First-principles data

Mg3 Se4 Zn1 (I-42m) by G0W0@r²SCAN, before the exciton → computed fundamental gap from G0W0 without electron–hole interaction 4.00 eV
F1 O7 Ta3 (Cmmm) by r²SCANh → volume 14.1 Å³/atom